| compound | space group | theory | result |
|---|---|---|---|
| pyrochlore yttrium pyrogermanate | Fd-3m, No. 227 | a search for hops corrected in HSE06 (with a learned potential, which alone relaxed some or all structures) | HSE06 diffusion barrier for interstitial copper along the most favourable path 1.962 eV |
| MgIr6Ga5 | Cmmm | r2SCAN | net spin moment 0.00 μB per atom |
| Sr16Y7Bi8RhO48 | P-1 | r2SCANh | calculated energy gap 2.06 eV |
| AuGeSe | Pbcn, No. 60 | r2SCAN+D4 | volume 23.2 Å3/atom |